Computed values

| formula | case | theory | remark | result |
|---|---|---|---|---|
| α-In2Se3-type GaInSe3 QL, atomic order Se-Ga-Se-In-Se (bottom first) | relative to the fourfold-metal-below polar form and on its lattice, a polar AbBaC stacking | r2SCAN meta-GGA | not checked against measurements | total-energy difference E − E(polar) 5.32 meV per 5-atom cell |
| α-In2Se3-type AlGaTe3 QL, atomic order Te-Al-Te-Ga-Te (bottom first) | the polar form is the one with its fourfold metal below, in a form with sixfold metals and the middle anion off-centre, on its own relaxed lattice | DFT (PBEsol) | not checked against measurements; rough, as the gap is nearly or fully closed; the gap closes away from the polar form, so it's sensitive to the k-mesh; the polar form is unstable | total-energy difference E − E(polar) -148.36 meV per 5-atom cell |
| single quintuple layer of Ga2SSe2 in the α-In2Se3 type with S-Ga-Se-Ga-Se atomic sheets from the bottom | the polar form is the one with its fourfold metal below, lowest form kept from a search in a 1×2 cell, on the polar form's lattice, space group Pm | r2SCAN+rVV10 | not checked against measurements; only roughly relaxed, and may have returned to the polar or another known form | total-energy difference E − E(polar) 22.00 meV per 5-atom cell; magnitude of the vacuum-level difference across it 1.25 V; vertical centre-to-centre distance between the highest and lowest atoms 7.05 Å |
| α-In2Se3-structured Ga2S3 single layer | at -2% biaxial strain, in a form with sixfold metals and the middle anion off-centre, on the polar form's lattice | DFT (PBEsol) | not checked against measurements | total-energy difference E − E(polar) 99.86 meV per 5-atom cell |